| Compound | Space group | Case | Theory | Remark | Result |
|---|---|---|---|---|---|
| In2GaAl2As5 | Cm | (010) surface, 8.3 Å film | DFT-PBEsol | - | surface energy per unit area 0.64 J m⁻² |
| Pd3Ni4Ge4Si | Fmm2 | Co(Pd) (site 1 of 2), 1 in every 6 substituted | DFT-r2SCAN | - | substitutional energy 1.27 eV |
| Ga8As7S | Cm | close pair | PBE+D3 | doubtful: it includes the strain energy of another functional's geometry | pair interaction energy (negative = attractive) -0.140 eV |
| Li3Cl2Br | C2/m | Te substituting for Br, 1 in 5 | DFT-PBEsol | doubtful: it relaxed to a cell whose proportions differ from the given one's by over 8% | net spin magnetic moment per cell 1 μB; largest local magnetic moment (spin contribution) 0.316 μB |
| ZnGeN2 (010) | P21/c | thickness t = 9.6 Å | DFT (LDA) | doubtful: it includes the strain energy of another functional's geometry | surface energy per unit area 1.55 J m⁻² |
| TiRu3O8 | Cmmm | Cl(O) (site 3 of 3), 1 in every 16 substituted | DFT-PBEsol | - | unit cell dimension a 6.756 Å; unit-cell edge length b 6.532 Å; cell parameter along the c axis 5.862 Å; avg. dopant–NN distance (3 neighbors) 2.235 Å; change in cell volume per atom 3.777 % |
| Rb2MnS2 | Ibam | - | DFT-PBE | not the ground state | calculated largest gap near EF 1.114 eV; calculated electronic gap between occupied and empty levels 1.114 eV |
| ordered ZnS0.25Se0.25Te0.5 | Pm | - | DFT-PBEsol | - | V/N 24.2 Å3/atom |
| TiCoCuAl (110) | Pmm2 | thickness t = 6.5 Å | DFT-PBEsol | - | work function Φ 4.49 eV |
| NbW2MoSe8 | Pmm2 | neutral Se(W) (site 2 of 2), cell size N_atoms = 24 | rSCAN | - | electronic density of states near the Fermi level (within about 0.4 eV) 0.451 states/eV per atom |
| AgTaO3 | R-3c | - | DFT-PBE | - | average high-frequency dielectric constant 6.762; directionally averaged long-wavelength refractive index 2.600 |
| ordered Sc0.8Al0.2N (010) | Immm | thickness t = 6.6 Å | DFT-r2SCAN | - | calculated minimum vertical band gap 0.861 eV |